NbW2Mo in Cmm2, -1% biaxial strain in the (010) plane by PBEsol -> longest distance from W to its first shell of neighbours 3.214 Å, strain normal to the (010) plane 0.920 %
VW3 in Cmmm, +1.6% biaxial strain in the (010) plane by r2SCAN -> longest distance from W to its first shell of neighbours 3.177 Å, strain normal to the (010) plane -1.516 %